Computed values

At the DFT (LDA) level, a (0 1 0) slab of ordered InP$_{0.8}$Sb$_{0.2}$ (Imm2) (slab thickness = 10.6 Å) shows an ionization energy of 4.74 eV. According to DFT (PBEsol), the point defect $\mathrm{Ti_{Ta}}$ in Ta$_{2}$NaKO$_{6}$ (Amm2) (on 1 of 6 sublattice sites) (remark: doubtful) has a net spin moment of the cell of 0.311 μB and a largest spin moment on one atom of 0.031 μB.